[r²SCAN+rVV10] ordered Ta1.6Nb0.4C (space group P-1), Hf on the Ta site (Hf_Ta) (site 1 of 4), 1 out of 16: D(E) averaged from about 0.4 eV below to about 0.4 eV above EF = 0.272 states/eV per atom